| Crystal | Symmetry | Case | Functional | Remark | Result |
|---|---|---|---|---|---|
| (001) B11 CuTi surface | - | slab thickness = 5.9 Å | DFT-PBEsol | - | theoretical band gap 0.00 eV |
| SnTiS4 | P-3m1 | V substituting for Ti, 1 in 4 | DFT (LDA) | doubtful | net spin moment of the cell 1 μB |
| (010) orthorhombic Ge5Si surface | Imm2, #44 | H-passivated thin film, t = 18.1 Å | HSE06@PBE | - | theoretical band gap 1.03 eV |
| zinc-blende GaP | - | P_i^{0}, Ga-rich environment, 32 atoms per supercell | DFT (LDA) | doubtful: it includes the strain energy of another functional's geometry | formation energy 4.65 eV |
| monoclinic TiHfSi3Ge | Cm, #8 | Va_Ge^{0} (next to 4 Hf, 2 Si and 2 Ti), 24-atom simulation cell, with respect to the elemental phases | DFT-PBEsol | - | formation energy 1.12 eV |
| (10-10) trigonal AlIn2P3 surface | P-3m1, #164 | slab thickness = 13.2 Å | DFT-r2SCAN | - | density of states within about 0.2 eV of the Fermi level 0.238 states/eV per atom |
| orthorhombic Zn2CdMgO4 | Pmm2, #25 | In_Cd, 1-in-4 doping, with -3% equibiaxial strain parallel to (100), a {100} plane of the underlying tetragonal lattice | DFT (LDA) | - | substitution energy -0.63 eV |
| monoclinic MoWO4 | Cm, #8 | - | PBE+D3(BJ) | - | lowest optical phonon at the zone centre (negative if imaginary) 192.3 cm⁻¹ |
| monoclinic RhNiAs2Se6 | C2, #5 | - | rev-vdW-DF2 | - | volume 21.8 Å³/atom |
| (10-10) hexagonal Mn2Ta surface | P63/mmc, #194 | slab thickness = 12.3 Å | DFT-r2SCAN | doubtful: it includes the strain energy of another functional's geometry | surface energy 3.41 J/m2 |
| (100) tetragonal Fe2CaPAs surface | I4mm, #107 | slab thickness = 5.8 Å | DFT-PBE | doubtful | work function 4.06 eV |
| cubic PbSn3S4 | Pm-3m, #221 | - | revPBE | doubtful: it includes the strain energy of another functional's geometry | energy of mixing from PbS and SnS in the Fm-3m structure 5.373 meV/atom |